Computed values

PBEsol predicts that SrBa3SbBr5 in No. 44 has an incompressibility of 23 GPa.

MACE-MPA-0+D3(BJ) (machine-learned potential) predicts that ZnMgGeO4 in No. 74 has an incompressibility of 149 GPa.